## Co2Hf3Si4 [C2/m, monoclinic]
MACE-MPA-0 (machine-learned potential) results
bulk modulus: 174 GPa

## LaY3Ru4Pb4Si4 [Cm, monoclinic]
PET-OMat-S (machine-learned potential) results
bulk modulus: 90 GPa

## Ta4V4Ga3Ge [P2/m, monoclinic]
PET-OMat-S (machine-learned potential) results
bulk modulus: 180 GPa

## La4PbGeI4 [C2/m, monoclinic]
rev-vdW-DF2 results
bulk modulus: 23 GPa

## La4CoPd3Ge4N4 [I-42m, tetragonal]
PET-OMat-S (machine-learned potential) results
bulk modulus: 118 GPa

## CoAgCu [C2/m, monoclinic]
MACE-MPA-0 (machine-learned potential) results
bulk modulus: 119 GPa

## Y6CoCu5 [Immm, orthorhombic]
GGA-PBEsol results
bulk modulus: 81 GPa

## La3Pt3Ni [Imm2, orthorhombic]
PET-OMat-S (machine-learned potential) results
bulk modulus: 84 GPa